Simulation summary

CdFeO2 (P4/mmm, tetragonal); PBEsol; magnetization M 0.8 Bohr magnetons per atom
YScAlN3 (P3m1, trigonal); r2SCAN+D3(BJ); Debye temperature Θ_D from the average sound velocity 744.1 K
CrMoO6 (Amm2, orthorhombic), at p = 6 GPa; PBE (remark: doubtful); volume 13 Å3/atom
CuAu-ordered Al0.5Ga0.5N; PW91; directionally averaged hole effective mass (harmonic mean) 0.524 m_e